First-principles data

amorphous MoO3 with 4.1 OH per nm² (a model of molybdenum's native oxide), reaction O-H* + MoOF4 → O-MoF4(OH)*, 1.46 nm² cell | ωB97M-V//r2SCAN+rVV10 (remark: r2SCAN+rVV10 missed its lab check on barriers; from a constrained structure, not a true saddle; one patch of a glass that a learned potential made) | activation barrier (from the adsorbed state): 1.38 eV | transition-state energy (relative to the separated reactants): 0.47 eV
vapor-phase conversion of RhCl(CO)$_{2}$ and Si$_{2}$H$_{6}$ into RhH(CO)$_{2}$ and SiH$_{3}$SiH$_{2}$Cl by exchange of ligands | PBE0-D3(BJ)//ωB97X-D3(BJ) (remark: not checked against measurements) | reaction enthalpy at 298 K: 0.6 kJ/mol
gaseous HfCl3(NEtMe), name: trichloro(ethylmethylamido)hafnium | binary-encounter-Bethe (BEB) theory on Hartree-Fock orbitals with an ωB97M-V threshold (remark: not checked against measurements; Hartree-Fock's electronic state may differ from DFT's) | total electron-impact ionization cross section at 70 eV: 22.2 Å² | total electron-impact ionization cross section at 100 eV: 21.6 Å² | total electron-impact ionization cross section at 200 eV: 17.1 Å² | total electron-impact ionization cross section at 500 eV: 10.0 Å² | total electron-impact ionization cross section at 1000 eV: 6.06 Å²
WCl$_{5}$* + H* → WCl$_{4}$* + HCl* on W(110) | harmonic transition-state theory on r2SCAN+rVV10//rev-vdW-DF2 (remark: the same calculation in rev-vdW-DF2 missed its lab check on barriers; the barrier may be far too high, as the path may not begin at the reactant's lowest pose; only an estimate, as no saddle converged) | log10 of the forward rate constant in s⁻¹ (200 °C, per site at unit coverages): -10.7 | log10 of the forward rate constant in s⁻¹ (300 °C, per site at unit coverages): -6.0 | log10 of the forward rate constant in s⁻¹ (400 °C, per site at unit coverages): -2.8 | log10 of the backward rate constant in s⁻¹ (300 °C, per site at unit coverages): 7.4
gas-phase reaction SiH(OMe)3 → SiH(OMe)2 + OMe | a collision-limit estimate on ωB97M-V//PBE0-D3(BJ) (remark: not checked against measurements) | log10 of an upper bound on the high-pressure rate constant in s⁻¹ (200 °C): -36.7 | log10 of an upper bound on the high-pressure rate constant in s⁻¹ (300 °C): -26.9 | log10 of an upper bound on the high-pressure rate constant in s⁻¹ (400 °C): -20.1
a-Si$_{3}$N$_{4}$ with an areal density of 4.3 per nm² for NH$_{2}$ and 4.3 per nm² for NH, reaction N-H* + Ru(PhEt)(Et-chd) → N-Ru(Et-chd)(PhEt·H)* (Ru(PhEt)(Et-chd) = (1-ethyl-1,4-cyclohexadiene)(ethylbenzene)ruthenium) at a full inhibitor layer of acetic acid (bound by AcOH + NH2* → C2H3O2* + NH3; 4.3 per nm²), cell footprint 1.16 nm² | rev-vdW-DF2//r2SCAN+rVV10 (remark: not checked against measurements; its edge-sharing tetrahedra may be unusually reactive; one patch of a glass that a learned potential made; the slab has a lower form) | transition-state energy (relative to the separated reactants): 2.54 eV | shift of the transition-state energy by the inhibitor (inhibited less uninhibited surface, each at its best site): 1.49 eV | reaction energy (from the separated reactants to the adsorbed products): 2.15 eV
atomic carbon adsorbed on ruthenium (10$\bar{1}$5) with CO preadsorbed at 8.9 per nm², 1.35 nm² of surface per periodic cell | rev-vdW-DF2 (remark: the search may have missed a lower arrangement of the layer) | net Bader charge on the adsorbate: -0.75 e | work function change on adsorption: -0.07 eV | highest harmonic wavenumber of the adsorbate: 613 cm-1
H–O bond scission in OH* to give H* and O* on Al-terminated γ-TiAl(110) | r2SCAN+rVV10//rev-vdW-DF2 (remark: not checked against measurements; the slab's lower magnetic state isn't used) | reaction energy (each species adsorbed separately): -1.39 eV
aqueous-phase oxidation by the HO$_{2}$⁻ anion of the Si-Si bond in SiHF-Si on a silicon (100) surface modeled by an edge of a ten-atom silicon cage with H termination, reactants plus 3 explicit H2O, etchant conc. 1 M, multistep oxidative route | ωB97M-V/SMD//B3LYP-D4 (remark: this method missed its lab check) | Gibbs energy of the reactant complex relative to the separated reactants (25 °C): 19.2 kJ/mol | Gibbs energy of the intermediate relative to the separated reactants (adduct, 25 °C): -38.2 kJ/mol | Gibbs energy of the second transition state relative to the separated reactants (Si-O forms, Si-Si breaks, O-O breaks and H transfer, 25 °C): -9.2 kJ/mol | Gibbs energy of the product complex relative to the separated reactants (25 °C): -532.8 kJ/mol
the gas-phase dissociative electron attachment e⁻ + MoCp(CO)2(NO) → MoCp(CO)(NO)⁻ + CO | ωB97M-V//ωB97X-D3(BJ) (remark: not checked against measurements) | thermochemical threshold energy at 0 K: 0.51 eV
La_Hf–V_O pair at the 180° (100) DW in polar o-phase HfO$_{2}$ (Pca2_1), tetragonal order retained and polar layers in registry across the DW, defect charge +1, sites (0, 0, 0) and (0.25, -0.25, -0.25) of the nonpolar reference cell, O site coordination 3, 1 pair/51 Å² of DW, DW propagation by intra-tetrahedral O displacement | HSE06 on r2SCAN+rVV10 geometries (remark: not checked against measurements; the wall slides freely from some places; the fixed cell favours places midway through a step; depends on the cell's width; uncorrected for its images' field, which can attract the wall) | highest overall climb for the wall to pass the defect (easier direction): 0.433 eV | highest overall climb for the wall to pass the defect (harder direction): 1.181 eV
the 180° domain wall on (100) in polar orthorhombic (Pca21) ZrO2, with the tetragonal pattern reversed and the polar layers in register, strained across the polar axis by -3% along a and 0% along b | r²SCAN (remark: not checked against measurements) | wall energy: 188.2 mJ/m² | barrier for the whole wall to move one step (with oxygen crossing the cation plane): 30.2 mJ/m² | change in polarization across the wall (with oxygen crossing the cation plane): 133.6 μC/cm²
the reaction H2O* + I* → HI* + OH* on Si-terminated hexagonal MoSi2(10-11) | r2SCAN+rVV10//rev-vdW-DF2 (remark: the same calculation in rev-vdW-DF2 missed its lab check; the surface itself rearranges) | activation barrier from the separately adsorbed reactants: 0.86 eV
a free-standing (001) film of 6 cation layers cut from polar orthorhombic (Pca21) Hf0.5Zr0.5O2, polar axis c, Hf and Zr in alternate planes, with 1 × (F⁻ added on the positive face and O replaced by F on the negative face) per 26 Å² cell | one-shot HSE06 on r2SCAN+rVV10 orbitals and geometries (remark: not checked against measurements) | surface energy (mean of both faces, relative to the crystal and free HF and H2O at 0 K): 1.00 J/m² | energy relative to the bulk monoclinic (P21/c) phase and free HF and H2O at 0 K: 341.7 meV per cation | energy of the crystal that it was cut from relative to the bulk monoclinic (P21/c) phase: 66.7 meV per cation
Hf$_{0.5}$Zr$_{0.5}$O$_{2}$ (polar orthorhombic Pca2₁) doped with La on 12.5% of the cation sublattice and charge-balanced by vacancies on 3.12% of O sites, unstressed, one Hf$_{14}$Zr$_{14}$La$_{4}$O$_{62}$ special quasi-random structure, single-domain, long axis labelled 1, positive 3 along the polarization relative to the fluorite parent phase | r²SCAN (remark: not checked against measurements; functionals disagree widely) | piezoelectric constant d33: 2.8 pm/V | piezoelectric constant d33,f of a clamped film (along c): -0.56 pm/V
amorphous Ga-Zn oxide (Ga:Zn = 1:2), Zn atom (neighbours O at 1.89, 1.91 and 2.01 Å; nearest metal Zn at 2.76 Å; 2.25 Å from the defect) at an O vacancy (charge +1; the missing O was bonded to 1 Ga and 3 Zn; nearest metals Ga at 1.6 Å, Zn at 2.3 Å, Zn at 2.4 Å, Zn at 2.5 Å and Ga at 3.5 Å) | LAK on r2SCAN geometries (remark: not checked against measurements; a learned potential made the glass; the isotropic part lacks core polarization; this form is never the stable one in HSE06) | isotropic ⁶⁷Zn hyperfine coupling: 80.0 MHz | principal ⁶⁷Zn hyperfine value (smallest in size): 70.0 MHz | principal ⁶⁷Zn hyperfine value (middle in size): 73.0 MHz | principal ⁶⁷Zn hyperfine value (largest in size): 97.0 MHz